Sc2Co3In in P63/mmc
functional: PBEsol+DMFT
largest lasting moment of a d shell in the paramagnet: 0.575 μB
largest instantaneous moment of a d shell: 1.534 μB
mass enhancement of the quasiparticles: 1.817

NaGaAs in C2/m
functional: r²SCAN
volume: 21.8 Å³ per atom

Y5Cu4Al in P4/mmm, constrained to the Sc5Cu4Al lattice
functional: r²SCAN
bulk modulus: 149 GPa

WHf2SSe5 in Cm
functional: rev-vdW-DF2
volume: 22.4 Å³ per atom